| Crystal | Method | Newly formed Cu–Cl bond distance in product 1 [Å] | Mayer bond order of the new Cu-Cl bond in the first product | Cu Hirshfeld charge (first product) [e] | B-I distance (new bond, second product) [Å] | Second-product Mayer bond order for the newly created B–I bond | Hirshfeld partial charge q(B) in the second product [e] |
|---|---|---|---|---|---|---|---|
| the gas-phase ligand exchange CuI + BCl3 → CuCl + BCl2I | ωB97X-D3(BJ) | 2.08 | 0.94 | 0.42 | 2.11 | 1.32 | 0.11 |